Calculated properties

Sc2LaNO2 [#164]; MACE-MPA-0 (machine-learned potential); Hill shear modulus: 103.9 GPa; Young's modulus E in the Hill approximation: 258.7 GPa; single-crystal elastic constant C11: 304.4 GPa; single-crystal elastic constant C12: 90.71 GPa; single-crystal elastic constant C13: 101.3 GPa; single-crystal elastic constant C33: 330.0 GPa
K5H3F2 [#12]; PBEsol; Hill shear modulus: 13.65 GPa; Young's modulus E in the Hill approximation: 33.50 GPa; Poisson's ratio ν_H in the Hill approximation: 0.227; aggregate compressional wave velocity V_P: 4.478 km s⁻¹; polycrystalline shear wave velocity: 2.660 km s⁻¹
YMnAl2 [Cmcm]; PET-OMat-S (machine-learned potential); Hill shear modulus: 43.72 GPa; Young's modulus E in the Hill approximation: 108.1 GPa; Poisson's ratio ν_H in the Hill approximation: 0.237; aggregate compressional wave velocity V_P: 5.402 km s⁻¹; polycrystalline shear wave velocity: 3.173 km s⁻¹; Debye temperature derived from elastic moduli: 393.0 K
BeZn5S3Te3 [P3m1]; PBEsol; Hill shear modulus: 29.52 GPa; Young's modulus E in the Hill approximation: 76.47 GPa; single-crystal elastic constant C11: 103.1 GPa; single-crystal elastic constant C12: 42.50 GPa; single-crystal elastic constant C13: 34.76 GPa
ordered CsBa0.5Sr0.5Cl3 [#83]; PET-OMat-S+D3(BJ) (machine-learned potential); Hill shear modulus: 7.80 GPa; Young's modulus E in the Hill approximation: 20.68 GPa; maximum zone-centre phonon frequency ω_max of the modelled cell: 229.0 cm-1; Poisson's ratio ν_H in the Hill approximation: 0.325; aggregate compressional wave velocity V_P: 3.109 km s⁻¹; polycrystalline shear wave velocity: 1.584 km s⁻¹
InBNP [#156]; PET-OMAD-S (machine-learned potential); Hill shear modulus: 65.23 GPa; Young's modulus E in the Hill approximation: 167.9 GPa; single-crystal elastic constant C11: 229.3 GPa; single-crystal elastic constant C12: 72.79 GPa; single-crystal elastic constant C13: 66.32 GPa; single-crystal elastic constant C33: 325.0 GPa
ordered SrRu2GeAs0.5P0.5 [#38]; MACE-MPA-0 (machine-learned potential); Hill shear modulus: 47.87 GPa; Young's modulus E in the Hill approximation: 116.2 GPa; maximum zone-centre phonon frequency ω_max of the modelled cell: 330.0 cm-1; energy relative to the composition-weighted average of SrRu2GeP and SrRu2GeAs in their I4mm forms: -5.849 meV per atom; Poisson's ratio ν_H in the Hill approximation: 0.214; aggregate compressional wave velocity V_P: 4.309 km s⁻¹
GaW2C [#160]; MACE-MPA-0 (machine-learned potential); Hill shear modulus: 82.19 GPa; Young's modulus E in the Hill approximation: 217.1 GPa; single-crystal elastic constant C11: 307.5 GPa; single-crystal elastic constant C12: 131.9 GPa; single-crystal elastic constant C13: 165.7 GPa; single-crystal elastic constant C33: 271.7 GPa
TiW3CN3 [#99]; PET-OMAD-S (machine-learned potential); Hill shear modulus: 123.8 GPa; Young's modulus E in the Hill approximation: 324.2 GPa; single-crystal elastic constant C11: 588.6 GPa; single-crystal elastic constant C12: 352.4 GPa; single-crystal elastic constant C13: 142.1 GPa; single-crystal elastic constant C33: 323.5 GPa
BiBa2K2Sb [#115], 1 + 1 superlattice; PBEsol; Hill shear modulus: 9.35 GPa; Young's modulus E in the Hill approximation: 24.25 GPa; Poisson's ratio ν_H in the Hill approximation: 0.296; aggregate compressional wave velocity V_P: 2.800 km s⁻¹; polycrystalline shear wave velocity: 1.507 km s⁻¹; Debye temperature derived from elastic moduli: 139.9 K
GaPtSi [#216]; PET-MAD-S 1.6 (machine-learned potential); Hill shear modulus: 21.89 GPa; Young's modulus E in the Hill approximation: 62.14 GPa; single-crystal elastic constant C11: 144.7 GPa; single-crystal elastic constant C12: 121.1 GPa; single-crystal elastic constant C44: 33.01 GPa; Poisson's ratio ν_H in the Hill approximation: 0.420
Cu4RuTi3 [#123]; MACE-MPA-0 (machine-learned potential); Hill shear modulus: 55.42 GPa; Young's modulus E in the Hill approximation: 148.4 GPa; single-crystal elastic constant C11: 188.9 GPa; single-crystal elastic constant C12: 143.6 GPa; single-crystal elastic constant C13: 119.3 GPa; single-crystal elastic constant C33: 236.8 GPa